DFT results

Crystal & Space group & Case & Functional & Lattice thermal conductivity along the most conductive direction at 100 K (BTE, r2SCAN) [W/m-K] & Tr(κ$_{L}$)/3 of the isotopically pure material at 100 K (BTE, r2SCAN functional) [W/m-K] & Four-phonon (4ph) share of scattering among the phonons responsible for heat transport at 100 K from the Peierls–Boltzmann equation in r2SCAN [%] & r2SCAN BTE mean free path Λ$_{50}$ at 50% thermal conductivity accumulation at 100 K [nm] & κ$_{L}$ along a at 100 K (BTE, r2SCAN) [W/m-K] & κ$_{L}$ along b at 100 K (r2SCAN, phonon BTE) [W/m-K] \\
\hline
delafossite CuRhO2 & R-3m & temperature: 100 & r2SCAN & 403.80 & 466.16 & 11.3 & 1848.9 & 403.80 & 403.80 \\